Simulation summary

r2SCAN molecular dynamics run on pristine amorphous InGaZnO4 surface, one impact of a neutral 15 eV Ar atom, incident along the normal, on a line that passes 0.86 Å from O 2.0 Å below the top and 1.02 Å from Zn 2.0 Å below the top, slab at 0 K (remark: the total energy wasn't well conserved; one trajectory, not a mean; a learned potential made the glass) finished: kinetic energy of all atoms neither sputtered nor reflected at the end of the run (545 fs) = 3.43 eV, ΔE_pot at end of run (545 fs) = 3.45 eV, E_diss (damping into the surrounding solid, end of the 545 fs run) = 4.59 eV
r2SCAN molecular dynamics run on bare Si(100), with buckled dimers (p(2×2)), one impact of a neutral 50 eV Ar atom, incident along the normal, on a line that passes 1.31 Å from Si 0.7 Å below the top and 0.90 Å from Si 1.4 Å below the top, slab at 0 K (remark: the slab is thin for this impact; one trajectory, not a mean) finished: kinetic energy of all atoms neither sputtered nor reflected at the end of the run (377 fs) = 9.43 eV, ΔE_pot at end of run (377 fs) = 24.94 eV, E_diss (damping into the surrounding solid, end of the 377 fs run) = 13.47 eV
r2SCAN molecular dynamics run on single WS2 sheet, one impact of a neutral 25 eV Ar atom, incident along the normal, on a line that passes 0.49 Å from S at the top and 1.42 Å from W 1.6 Å below the top, slab at 0 K (remark: one trajectory, not a mean) finished: kinetic energy of all atoms neither sputtered nor reflected at the end of the run (639 fs) = 8.23 eV, ΔE_pot at end of run (639 fs) = 7.50 eV, E_diss (damping into the surrounding solid, end of the 639 fs run) = 4.29 eV
r2SCAN molecular dynamics run on amorphous SiO2 with 1.4 free OH groups per nm², one impact of a neutral 5 eV F atom, incident along the normal, aimed at a point 0.1 Å from the highest Si atom, on a line that passes 1.28 Å from O at the top and 1.96 Å from H 0.1 Å above the top, slab at 0 K (remark: the total energy wasn't well conserved; one trajectory, not a mean; a learned potential made the glass) finished: kinetic energy of all atoms neither sputtered nor reflected at the end of the run (418 fs) = 1.98 eV, ΔE_pot at end of run (418 fs) = 0.33 eV, E_diss (damping into the surrounding solid, end of the 418 fs run) = 2.57 eV
r2SCAN molecular dynamics run on reconstructed amorphous Al2O3 with F, one impact of a neutral 50 eV Ar atom, incident along the normal, aimed at a point 0.1 Å from the highest Al atom, on a line that passes 0.84 Å from F 1.3 Å above the top and 0.10 Å from Al at the top, slab at 0 K (remark: one trajectory, not a mean; a learned potential made the glass) finished: kinetic energy of all atoms neither sputtered nor reflected at the end of the run (537 fs) = 7.82 eV, ΔE_pot at end of run (537 fs) = 9.59 eV, E_diss (damping into the surrounding solid, end of the 537 fs run) = 31.85 eV
r2SCAN molecular dynamics run on reconstructed β-Si3N4(0001) without any termination, one impact of a neutral 5 eV O atom, incident along the normal, on a line that passes 1.78 Å from N 0.8 Å below the top and 0.46 Å from Si 1.9 Å below the top, slab at 0 K (remark: the total energy wasn't well conserved; one trajectory, not a mean) finished: kinetic energy of all atoms neither sputtered nor reflected at the end of the run (241 fs) = 2.30 eV, ΔE_pot at end of run (241 fs) = -0.97 eV, E_diss (damping into the surrounding solid, end of the 241 fs run) = 3.97 eV